{"formula": "delafossite CuInO2", "case": "Br_O center, site fraction 1/14", "xc": "LAK", "calculated largest spacing between adjacent energy levels near the Fermi level [eV]": 0.599, "calculated energy separation between the highest filled and lowest empty states [eV]": 0.000}
{"formula": "Cd5ZnS3Se3", "sg": "P3m1, #156", "case": "neutral Vac_Cd center (site 1 of 5), 36-site supercell, all Δμ = 0 relative to the elemental phases", "xc": "r2SCAN", "formation energy [eV]": 4.15}